First-principles data

a shorted capacitor of wurtzite Al0.67Sc0.33N (0001) between Pt(111) electrodes, 8 cation planes thick, ordered alloy with zigzag chains of the rarer cation, fcc Pt strained to fit the film, abrupt single-domain model, with Al in place of the metal of the electrode's first plane at its top interface, polarized away from the top interface by LDA on r2SCAN+rVV10 geometries (remark: not checked against measurements; an electrode reconstructed) → shift of the top interface's electron barrier from the unmodified interface's 0.23 eV
H2PO4⁻-induced Si–O bond scission in Si(CH3)2(OH)–OSiH3 (low-k OSG cluster model) in aqueous solution, 3 further explicit waters, etchant at 1 mol/L, associative path by ωB97M-V/SMD//B3LYP-D4 (remark: this method missed its lab check) → Eel(product complex) − Eel(separated reactants) -37.8 kJ mol⁻¹